## Rh-on-Rh(111) thermal ALD (Rh(C5H4Et)(cod) → O2 → NH3), doses: 10 Pa for 2 s then 100 Pa for 10 s then 100 Pa for 10 s, with 5 s purges, cod: 1,5-cyclooctadiene
a mean-field microkinetic model on optB88-vdW//rev-vdW-DF2 (worse than guessing on published processes) results
remark: this model missed its lab check; depends on steps whose barriers are unknown; the model has no sink for the precursor's carbon, so any that stays limits growth; no growth of Rh, with solid C favoured; that may be false, as this functional puts deposition too far uphill
net number of Rh atoms deposited per unit area per cycle at 100 °C: 0.00 atoms/nm²

## Sb_Ge point defect in unsupported puckered 2D GeSe
dielectric-dependent range-separated hybrid r2SCAN results
remark: such values missed their lab check
trap level Et − Ev (+1/-1): 1.40 eV
trap depth Ec − Et (+1/-1): 1.25 eV
absolute (+1/-1) transition level (vacuum level = 0): -4.11 eV

## gas-phase reaction TaCl4(OiPr) → TaHCl4 + Me2CO
ωB97M(2)//PBE0-D3(BJ) results
remark: not checked against measurements; the saddle lies below the separated products; a structure keeps a stray imaginary mode
ΔH‡ (298 K), one step: 163.4 kJ mol⁻¹

## F atom occupying the N lattice site of a freestanding h-BN single layer
r2SCAN+rVV10 results
stable charge state at midgap Fermi level: 0.00 e

## gas-phase silylation MoO2(acac)2 + SiH4 → MoO2(SiH3)(acac) + Hacac, Hacac: acetylacetone (enol), acac: acetylacetonate
ωB97M-V//ωB97X-D3(BJ) (ωB97X-V for some structures) results
remark: not checked against measurements
H(TS) − H(separated reactants) at 298 K on the singlet (S = 0) surface: 202.7 kJ mol⁻¹

## bare a-Al2O3, surface Al atom (bonded to 4 O, and to C of the adsorbate; 0.9 Å below the adsorbate-free surface's top heavy atom) beside reacted AlMe3 (split into C2H6Al (on Al and O) and CH3 (on Al)), coverage 0.90 per nm²
PBEsol ΔSCF on r2SCAN+rVV10 geometries results
remark: its lab check passed, but had no case like this; one small patch, and a learned potential made the glass; its calibration, in a metal, may not carry over; other products may be lower
aluminum 2p3/2 ionisation energy referred to the adsorbate-free surface's vacuum level after calibration against a single measured line: 79.41 eV

## an interstitial O2 molecule in amorphous In-Ga-Zn oxide (In:Ga:Zn = 3:2:1), at a site beside a void where it rests at charge 0 as a triplet O2 molecule, with O bonded to no metal, and O bonded to In at 2.39 Å
HSE06 (relaxed in HSE06) results
remark: a learned potential made the glass; not checked against measurements, and a related check on crystals missed; one site in one model
effective U parameter (correlation energy): 0.27 eV

## clean Si0.5Ge0.5(001)-2×1, band of the antisymmetric Si-Cl stretch of Cl bonded to Si (one mode per cell) at the reacting site after the step SiH2Cl2(g) → SiHCl2* + H* (at the two atoms of one dimer (bare Si and bare Si)), 2.5 nm² cell
DFT-PBEsol results
remark: the product may have lower forms
average bond length for the stretching mode: 2.061 Å

## Zr-substituted InGaZnO4 (R3m, 25% of the Ga sublattice, 3.1×10²¹ cm⁻³), crystal with Ga and Zn in separate layers, periodic array of neutral dopants, at the undoped r2SCAN lattice, no spin-orbit coupling
HSE06 on r2SCAN geometries results
remark: not checked against measurements
VBM energy of the doped crystal relative to the pristine VBM, after alignment at the host cores: -0.143 eV
remaining spectral weight at the top of the valence band: 93 %
percentage contribution of zirconium to the valence band maximum (VBM): 0.6 %
host-core-aligned shift of the conduction band minimum (CBM) with doping: -0.198 eV
conduction-band-edge spectral weight after doping: 91 %
atom-projected weight of Zr at the conduction band edge EC: 1.8 %

## Mn at the Σ11 (113)[1-10] symmetric tilt grain boundary in bcc Mo, substituting for Mo 2.0 Å from the boundary plane, one solute atom per 0.99 nm²
DFT-r2SCAN results
remark: this method missed its lab check
segregation energy ΔE_seg from a bulk Mo substitutional site (negative if bound): -0.13 eV

## gas-phase reaction Ru(tmm)(CO)2 + Si(OH)(NH2)3 → RuH(OSi(NH2)3)(tmm)(CO)2, second reactant: a molecular model of a silanol on nitride; surface modeled: silicon nitride; tmm: trimethylenemethane
r2SCAN-D4//ωB97X-D3(BJ) results
remark: not checked against measurements
TS enthalpy relative to isolated reactants (triplet surface, T = 298 K): 151.8 kJ mol⁻¹

## an isolated pair of neutral C and Al atoms, lowest electronic state found
scalar-relativistic r2SCAN results
HOMO energy at 1.3 Å: -5.78 eV
HOMO energy at 1.4 Å: -5.40 eV
HOMO energy at 1.5 Å: -5.13 eV
HOMO energy at 1.6 Å: -5.41 eV

## CoSi2 (cobalt disilicide) (Fm-3m, no. 225), Mn impurity, rich limits set by the pure elements or spontaneous vacancies, ignoring other compounds
RPBE on r2SCAN geometries results
remark: not checked against measurements
Co-rich equilibrium activation enthalpy of interstitial diffusion, with its most stable site as the zero of energy: 2.69 eV
Si-rich equilibrium activation enthalpy of interstitial diffusion, with its most stable site as the zero of energy: 2.69 eV

## gaseous MnO(OH)⁺, quartet, cation of: hydroxooxomanganese
ωB97X-D3(BJ) results
harmonic wavenumber of normal mode 1 of 6 in order of increasing frequency: 175 cm⁻¹
harmonic wavenumber of normal mode 2 of 6 in order of increasing frequency: 414 cm⁻¹
harmonic wavenumber of normal mode 3 of 6 in order of increasing frequency: 593 cm⁻¹
harmonic wavenumber of normal mode 4 of 6 in order of increasing frequency: 698 cm⁻¹
harmonic wavenumber of normal mode 5 of 6 in order of increasing frequency: 860 cm⁻¹
harmonic wavenumber of normal mode 6 of 6 in order of increasing frequency: 3795 cm⁻¹

## the reaction HCO* → CO* + H* on Al-terminated θ-CuAl2(001)
optB88-vdW//rev-vdW-DF2 results
remark: the same calculation in rev-vdW-DF2 missed its lab check
transition-state energy relative to the adsorbed reactant: 1.64 eV

## reactant complex of the gas-phase reaction Hf(CH3)2Cp2 + Si(OH)(CH3)(OSiH3)2 → Hf(OSi(CH3)(OSiH3)2)(CH3)Cp2 + CH4, singlet; second reactant: a molecular model of a silanol beside a methyl; surface modeled: a low-k organosilicate
ωB97M-V//ωB97X-D3(BJ) results
remark: not checked against measurements
enthalpy at 298 K with respect to the infinitely separated reactants: -29.6 kJ mol⁻¹